V$_{2}$CN (P4/mmm); PET-OMat-S (machine-learned potential); cell volume per atom: 8.9 Å^3/atom
HfW4NbC6 (P3m1); PBEsol; density: 13.99 g/cm^3; mean nearest-neighbor separation: 2.183 Å; cell parameter a: 3.115 Å; unit-cell parameter c: 15.24 Å; avg. NN distance at the W site (6 neighbors): 2.182 Å
ZrHf$_{3}$O$_{8}$ (C222); HSEsol; computed bandgap energy: 5.78 eV
AlVO$_{2}$Se$_{2}$ (Cmmm), in the AlTaO$_{2}$Se$_{2}$ lattice; TPSS; net magnetic moment μ: 0.18 μ_B/atom